Calculated properties

As1 Ca2 N1 Zn1(211) in P4/mmm by r2SCAN+rVV10 -> work function 3.05 eV
B2 Co1 Nb1(001) in Pnma, no spin by GGA-PBEsol -> work function 4.75 eV
W3Si4 in I4/mmm, (112) surface by LDA -> work function 4.51 eV
Ba2 In1(001) in Pnma by r²SCAN -> work function 2.21 eV
Ce5 Si3(001) in I4/mcm by r²SCAN -> work function 3.21 eV
Lu2 Pd2 Sn1(100) in P4/mbm by r²SCAN -> work function 3.37 eV
C1 La5 Sn3(112̄0) in P6₃/mcm by r²SCAN -> work function 3.78 eV
Ag5In2 in Cccm, (010) surface by r²SCAN -> work function 4.17 eV